{"compound": "C2H3ClCuN (001) surface", "space_group": "Pnma", "system": "outermost layer CuH, subsurface N, from the bulk band edges", "method": "DFT-HSE06", "CBM depth below vacuum [eV]": 1.6}
{"compound": "hexagonal GaN (21-30) surface", "system": "outermost layer GaN, subsurface GaN, from the bulk band edges", "experiment": "GaN (wurtzite, P63mc): electron affinity = 4.2 eV", "method": "DFT-r2SCAN", "CBM depth below vacuum [eV]": 3.7}
{"compound": "Ga4GeSb2Te", "space_group": "I-42m", "system": "(001) surface, ending in half a plane of Ga over 2 Sb, from the bulk band edges", "method": "r2SCAN+rVV10", "CBM depth below vacuum [eV]": 3.9}
{"compound": "CaAl2Si2-type Mg2BaAs2 (0001) surface", "system": "outermost layer half a layer of Ba, subsurface As, from the bulk band edges", "method": "r2SCAN+rVV10", "remark": "The ionisation energy lies outside the usual range, so it may be wrong", "CBM depth below vacuum [eV]": 0.2}
{"compound": "Cd2HgMgSe4 (101) surface", "space_group": "I-42m", "system": "outermost layer half a layer of Hg, subsurface Se, from the bulk band edges", "method": "DFT-HSE06", "CBM depth below vacuum [eV]": 5.0}
{"compound": "PbFCl-type CaClF (001) surface", "system": "outermost layer Cl, subsurface Ca, from the bulk band edges", "method": "DFT-HSE06", "CBM depth below vacuum [eV]": 1.7}
{"compound": "K2Co(CO3)2·4H2O (10-1) surface", "space_group": "P21/c", "system": "outermost layer 2 H, subsurface half a layer of O4H4, O and KC, from the bulk band edges", "method": "DFT-HSE06", "CBM depth below vacuum [eV]": 0.8}
{"compound": "Na2S2O6·2H2O (010) surface", "space_group": "Pnma", "system": "outermost layer H, subsurface H (out of NaH), O, Na (out of NaH) and 2 O, from the bulk band edges", "method": "DFT-r2SCAN", "CBM depth below vacuum [eV]": -0.6}